1. free pair of neutral beryllium and krypton atoms, most stable electronic state found within the spin-unrestricted approach: scalar-relativistic r2SCAN expectation value of S² (0.8 Å apart) 0.00, expectation value of S² (0.9 Å apart) 0.00, expectation value of S² (1 Å apart) 0.00, expectation value of S² (1.1 Å apart) 0.00, expectation value of S² (1.2 Å apart) 0.00, expectation value of S² (1.3 Å apart) 0.00
2. free pair of neutral selenium and tungsten atoms, most stable electronic state found within the spin-unrestricted approach: scalar-relativistic r2SCAN expectation value of S² (1.4 Å apart) 1.01, expectation value of S² (1.5 Å apart) 1.01, expectation value of S² (1.6 Å apart) 1.01, expectation value of S² (1.8 Å apart) 1.01, expectation value of S² (2 Å apart) 1.01, expectation value of S² (2.2 Å apart) 6.10
3. free pair of neutral arsenic and barium atoms, most stable electronic state found within the spin-unrestricted approach: scalar-relativistic r2SCAN expectation value of S² (2.2 Å apart) 0.76, expectation value of S² (2.4 Å apart) 0.76
4. free pair of neutral strontium and antimony atoms, most stable electronic state found within the spin-unrestricted approach: scalar-relativistic r2SCAN expectation value of S² (2.2 Å apart) 0.76, expectation value of S² (2.4 Å apart) 0.76, expectation value of S² (2.6 Å apart) 0.86, expectation value of S² (2.8 Å apart) 0.92